We ran LC-ωPBE-D3(BJ)/SMD//B3LYP-D4 on Si-Si cleavage by aqueous HF/HCl in silicon modeled as the Si(OH)3-SiH3 cluster (3 additional explicit water molecules, 1 M preassociated etchant, associative pathway) (remark: this method missed its lab check; the change with temperature is unreliable) and found that its log₁₀(k_TST/s⁻¹) per bond (80 °C, [preassociated etchant] = 1 M) is -5.6.
We ran ωB97M-V/C-PCM//B3LYP-D4 on the Si–N bond-breaking reaction between H3PO4 and Si(OH)3-NH2 (silicon nitride in the cluster approximation) under aqueous conditions (1 further explicit water, etchant at 1 mol/L, associative path) (remark: this method missed its lab check; the change with temperature is unreliable; ωB97M-V's Si-N barriers are far below those from measured etch rates) and found that its per-bond log10 TST rate (rate in s⁻¹) for 1 M etchant at T = 80 °C is 10.4 and its per-bond log10 TST rate (rate in s⁻¹) for 1 M etchant at T = 160 °C is 10.0.
When the aqueous cleavage of the Ge-Si bond of Ge(SiH3)2(OH)-SiH3 (a cluster model of SiGe) by HF2⁻ (3 further explicit waters, etchant at 1 mol/L, direct path with no adduct) is calculated with PBE0-D3(BJ)/SMD//B3LYP-D4 (remark: this method missed its lab check; the change with temperature is unreliable; a structure keeps a stray imaginary mode; ωB97M-V's barriers for Ge and SiGe are far above those from measured etch rates), the per-bond log10 TST rate (rate in s⁻¹) for 1 M etchant at T = 80 °C is -11.3.
When the aqueous cleavage of the Si-N bond of SiF3-NHSiH3 (a cluster model of silicon nitride) by OH⁻ with N(CH3)4⁺ (3 further explicit waters, etchant at 1 mol/L, its parts already together, associative path) is calculated with ωB97M-V/C-PCM//B3LYP-D4 (remark: this method missed its lab check; the change with temperature is unreliable; ωB97M-V's Si-N barriers are far below those from measured etch rates), the log₁₀(k_TST/s⁻¹) per bond (80 °C, [preassociated etchant] = 1 M) is 3.0.
We ran ωB97M-V/C-PCM//B3LYP-D4 on the aqueous cleavage of the Si-B bond of SiH2(OH)-BH3⁻ (a cluster model of boron-doped silicon) by HF2⁻ (adduct-free direct pathway, 1 M etchant, 3 added explicit waters) (remark: this method missed its lab check; the change with temperature is unreliable; continuum solvation is poor at so high a charge) and found that its per-bond log10 TST rate (rate in s⁻¹) for 1 M etchant at T = 80 °C is -6.8.
When the aqueous cleavage of the Ti-O bond of Ti(OH)2F-OTi(OH)3 (a cluster model of TiO2) by water (3 further explicit waters, in pure water, hydrolysis) is calculated with ωB97M-V/C-PCM//B3LYP-D4 (remark: this method missed its lab check; the change with temperature is unreliable; the metal has fewer neighbors than in many solids, so may react far more easily than its film; the metal may hold too few waters; ωB97M-V's barriers on metals are below measured ones; forms with a further bridge, which can be much lower, were left out), the log10 k (Eyring, per bond, k in s⁻¹, 80 °C, pure water) is 5.8 and the log10 k (Eyring, per bond, k in s⁻¹, 160 °C, pure water) is 5.3.
When aqueous In-P scission with HF as the etching species (In(OH)2(H2O)-PH2 cluster for InP) (pathway with the entering group first bound to the metal, at 1 M etchant with 3 more explicit waters) is calculated with PBE0-D3(BJ)/SMD//B3LYP-D4 (remark: this method missed its lab check; the change with temperature is unreliable; the metal has fewer neighbors than in many solids, so may react far more easily than its film; the metal may hold too few waters; ωB97M-V's barriers on metals are below measured ones), the per-bond log10 TST rate (rate in s⁻¹) for 1 M etchant at T = 80 °C is 1.0.
We ran ωB97M-V/C-PCM//B3LYP-D4 on Zr–O bond cleavage in Zr(OH)3-OZr(OH)3 (ZrO2 cluster model) by HO2⁻ in aqueous solution with the anion's O–O bond left intact (pathway with the entering group first bound to the metal, at 1 M etchant with 3 more explicit waters) (remark: this method missed its lab check; the change with temperature is unreliable; the metal has fewer neighbors than in many solids, so may react far more easily than its film; the metal may hold too few waters; ωB97M-V's barriers on metals are below measured ones; forms with a further bridge, which can be much lower, were left out) and found that its per-bond log10 TST rate (rate in s⁻¹) for 1 M etchant at T = 80 °C is 3.6.
When the aqueous cleavage of the Si-N bond of Si(NH2)2(OH)-NHSiH3 (a cluster model of silicon nitride) by water (3 further explicit waters, in pure water, associative path) is calculated with PBE0-D3(BJ)/SMD//B3LYP-D4 (remark: this method missed its lab check; the change with temperature is unreliable; ωB97M-V's Si-N barriers are far below those from measured etch rates), the log10 k (Eyring, per bond, k in s⁻¹, 80 °C, pure water) is 2.9 and the log10 k (Eyring, per bond, k in s⁻¹, 160 °C, pure water) is 3.3.
When the aqueous cleavage of the Si-Si bond of Si(SiH3)F2-SiH3 (a cluster model of silicon) by water (helped by H3PO4) (3 further explicit waters, etchant at 1 mol/L, associative path) is calculated with ωB97M-V/C-PCM//B3LYP-D4 (remark: this method missed its lab check; the change with temperature is unreliable), the per-bond log10 TST rate (rate in s⁻¹) for 1 M etchant at T = 80 °C is -2.0 and the per-bond log10 TST rate (rate in s⁻¹) for 1 M etchant at T = 160 °C is -1.0.
When the aqueous-phase Si–O bond-breaking reaction between NH3 and Si(OH)3-OH (3 extra explicit H2O, [etchant] = 1 M, associative pathway) is calculated with ωB97M-V/C-PCM//B3LYP-D4 (remark: this method missed its lab check; the change with temperature is unreliable), the per-bond log10 TST rate (rate in s⁻¹) for 1 M etchant at T = 80 °C is -5.6.
We ran r2SCAN-D4/SMD//B3LYP-D4 on SiF3–CH3 + HF (aqueous Si–C cleavage, low-k organosilicate cluster model) (2 extra explicit H2O, [etchant] = 1 M, associative pathway) (remark: this method missed its lab check; the change with temperature is unreliable) and found that its per-bond log10 TST rate (rate in s⁻¹) for 1 M etchant at T = 80 °C is -6.7.
We ran PBE0-D3(BJ)/SMD//B3LYP-D4 on Ge–Sn oxidation by H2O2(aq) in GeSn modeled as the Ge(OH)3-SnH3 cluster (multistep oxidation in 1 M etchant with 3 extra explicit solvent waters) (remark: this method missed its lab check; the change with temperature is unreliable) and found that its per-bond log10 TST rate (rate in s⁻¹) for 1 M etchant at T = 80 °C is -4.5.
When the aqueous cleavage of the Si-O bond of Si(OSiH3)2(OH)-OSiH3 (a cluster model of SiO2) by H3PO4 with H3O⁺ (3 further explicit waters, etchant at 1 mol/L, its parts already together, associative path) is calculated with PBE0-D3(BJ)/SMD//B3LYP-D4 (remark: this method missed its lab check; the change with temperature is unreliable), the log₁₀(k_TST/s⁻¹) per bond (80 °C, [preassociated etchant] = 1 M) is 0.8 and the log₁₀(k_TST/s⁻¹) per bond (160 °C, [preassociated etchant] = 1 M) is 0.9.
We ran ωB97M-V/C-PCM//B3LYP-D4 on the Si–N bond-breaking reaction between H3PO4 and Si(NH2)(OH)2-NHSiH3 (silicon nitride in the cluster approximation) under aqueous conditions (3 extra explicit H2O, [etchant] = 1 M, associative pathway) (remark: this method missed its lab check; the change with temperature is unreliable; probably overstates the barrier, as another protonated group would leave first; ωB97M-V's Si-N barriers are far below those from measured etch rates) and found that its per-bond log10 TST rate (rate in s⁻¹) for 1 M etchant at T = 80 °C is 6.7 and its per-bond log10 TST rate (rate in s⁻¹) for 1 M etchant at T = 160 °C is 7.6.
When the aqueous cleavage of the Si-N bond of Si(OSi(OH)3)(OH)2-NHSiH3 (a cluster model of nitride with silica on it) by HF with H3O⁺ (3 further explicit waters, etchant at 1 mol/L, its parts already together, associative path) is calculated with r2SCAN-D4/SMD//B3LYP-D4 (remark: this method missed its lab check; the change with temperature is unreliable; ωB97M-V's Si-N barriers are far below those from measured etch rates), the log₁₀(k_TST/s⁻¹) per bond (80 °C, [preassociated etchant] = 1 M) is 7.6.
When the wet-etch step in which acid hydrolysis with H3O⁺(aq) breaks the B-O bond of B(OH)2-OSi(OH)3 (model cluster for borosilicate glass) (no further explicit waters, etchant at 1 mol/L, associative path) is calculated with PBE0-D3(BJ)/SMD//B3LYP-D4 (remark: this method missed its lab check; the change with temperature is unreliable; with so few waters the separated reactants lie too high, so the etchant seems too reactive), the per-bond log10 TST rate (rate in s⁻¹) for 1 M etchant at T = 80 °C is -0.1 and the per-bond log10 TST rate (rate in s⁻¹) for 1 M etchant at T = 160 °C is 2.3.
When the aqueous cleavage of the Si-N bond of Si(NH2)3-NHSi(NH2)3 (a cluster model of silicon nitride) by F⁻ (3 further explicit waters, etchant at 1 mol/L, associative path) is calculated with ωB97M-V/C-PCM//B3LYP-D4 (remark: this method missed its lab check; the change with temperature is unreliable; ωB97M-V's Si-N barriers are far below those from measured etch rates), the per-bond log10 TST rate (rate in s⁻¹) for 1 M etchant at T = 80 °C is -1.6.
When the aqueous cleavage of the Si-O bond of Si(OH)3-OH by water (helped by H3PO4) (3 extra explicit H2O, [etchant] = 1 M, associative pathway) is calculated with PBE0-D3(BJ)/SMD//B3LYP-D4 (remark: this method missed its lab check; the change with temperature is unreliable), the per-bond log10 TST rate (rate in s⁻¹) for 1 M etchant at T = 80 °C is -0.1 and the per-bond log10 TST rate (rate in s⁻¹) for 1 M etchant at T = 160 °C is 0.3.
When the aqueous cleavage of the Si-O bond of Si(OH)2-O in the ring Si(OH)2O(Si(OH)2O) (a cluster model of strained SiO2) by HF with H3O⁺ (3 additional explicit water molecules, 1 M preassociated etchant, associative pathway) is calculated with r2SCAN-D4/SMD//B3LYP-D4 (remark: this method missed its lab check; the change with temperature is unreliable), the log₁₀(k_TST/s⁻¹) per bond (80 °C, [preassociated etchant] = 1 M) is 7.0.
When Si–Si bond oxidation in SiH(SiH3)2-SiH3 (Si cluster model) by aqueous HO2⁻ (multistep oxidation in 1 M etchant with 3 extra explicit solvent waters) is calculated with ωB97M-V/C-PCM//B3LYP-D4 (remark: this method missed its lab check; the change with temperature is unreliable), the per-bond log10 TST rate (rate in s⁻¹) for 1 M etchant at T = 80 °C is 6.5.
We ran r2SCAN-D4/SMD//B3LYP-D4 on the aqueous cleavage of the Si-H bond of Si(SiH3)2F-H (a cluster model of silicon) by water (3 further explicit waters, in pure water, associative path) (remark: this method missed its lab check; the change with temperature is unreliable) and found that its log10 k (Eyring, per bond, k in s⁻¹, 80 °C, pure water) is 3.0 and its log10 k (Eyring, per bond, k in s⁻¹, 160 °C, pure water) is 3.3.
We ran ωB97M-V/C-PCM//B3LYP-D4 on the aqueous cleavage of the Si-O bond of Si(OH)F2-OSiH3 (a cluster model of SiO2) by H3PO4 (3 further explicit waters, etchant at 1 mol/L, associative path) (remark: this method missed its lab check; the change with temperature is unreliable) and found that its per-bond log10 TST rate (rate in s⁻¹) for 1 M etchant at T = 80 °C is 3.1 and its per-bond log10 TST rate (rate in s⁻¹) for 1 M etchant at T = 160 °C is 3.0.
We ran DLPNO-CCSD(T)/CBS//B3LYP-D4 plus ωB97M-V/SMD solvation on the F⁻-induced scission of the Al–O bond of Al(OH)2(H2O)-OSi(OH)3 (a model cluster for Al silicate) in water (pathway with the entering group first bound to the metal, at 1 M etchant with 3 more explicit waters) (remark: this method missed its lab check; the change with temperature is unreliable; the metal has fewer neighbors than in many solids, so may react far more easily than its film; the metal may hold too few waters; ωB97M-V's barriers on metals are below measured ones; forms with a further bridge, which can be much lower, were left out) and found that its per-bond log10 TST rate (rate in s⁻¹) for 1 M etchant at T = 80 °C is 1.1.